DFT results

Compound  Space group  Case  Theory  Remark  Result
MgSc₂Ga₂(100) slab  P4/mbm  thickness t = 14.5 Å  revPBE  -  WF 3.44 eV
WSSe  -  two-dimensional (2D) nanosheet  HSEsol  doubtful  E_vac − E_CBM 3.13 eV